compound  space group  theory  colour CIELAB (L*)  colour CIELAB (a*)  colour CIELAB (b*)  colour CIELAB (C*)
BaNi2In2  P4/nmm  DFT-r2SCAN  80  0.00  6  6
Zr3CSbN  P-3m1  DFT-r2SCAN  82  1  11  11
Ga7Mg  No. 225  DFT-r2SCAN  96  1  -1  1
ZrAg2Zn  F-43m  DFT-r2SCAN  75  -6  1  6
Rh3NdSi2  No. 74  DFT-r2SCAN  79  -2  9  9
Ni2Sr3Ge3  No. 63  DFT-r2SCAN  71  4  4  6
Sn6AuNi  No. 148  DFT-r2SCAN  91  1  0.00  2
Rh2SrB2  No. 70  DFT-r2SCAN  75  -2  2  3
Sr2Rh3Sn4  Fmmm  DFT-r2SCAN  79  -1  2  2
Ti4GaSiC2  P-6m2  DFT-r2SCAN  75  0.00  3  3
CaMgBi2  P4/nmm  r2SCAN+rVV10  68  -6  -11  12
PtSbSe4  No. 12  r2SCAN+rVV10  72  1  -5  5
MoNbB3  No. 63  DFT-r2SCAN  83  2  10  10
Al2Au4ScCa  No. 166  DFT-r2SCAN  82  4  8  9
Y3N2S  P-3m1  DFT-r2SCAN  40  20  -1  20
Zn4Au8Sr  No. 139  DFT-r2SCAN  91  -1  4  4
Rh6MoW  No. 187  DFT-r2SCAN  85  0.00  -3  3
In8MgSr2  No. 123  DFT-r2SCAN  91  0.00  1  1
Ni3RhGa4  R3  DFT-r2SCAN  77  -2  3  3
Zn3Au6Sr2  No. 167  DFT-r2SCAN  84  -2  2  3
Ga5Ni2Hf4  No. 10  DFT-r2SCAN  77  0.00  1  1
PdSr2Si2  No. 12  DFT-r2SCAN  72  -2  5  6
AuInSn  P-1  DFT-r2SCAN  88  1  0.00  1
CuNb2Te4  P3m1  r2SCAN+rVV10  72  -2  6  6
SnGaAu2Ba  No. 119  DFT-r2SCAN  83  -2  5  5
L12 Co3Nb  No. 221  DFT-r2SCAN  85  2  -2  3
SnZn3Ag4Ba2  No. 115  DFT-r2SCAN  88  -2  2  3
Ta4Cu3  P6/mmm  DFT-r2SCAN  78  1  -4  4
Co8RhS8  Fm-3m  DFT-r2SCAN  81  -3  -2  3
InAg  No. 187  DFT-r2SCAN  91  1  -2  2
Zn2Cu3Y  No. 65  DFT-r2SCAN  86  2  24  24
Ba2Pt4InSn  P-3m1  DFT-r2SCAN  75  1  11  11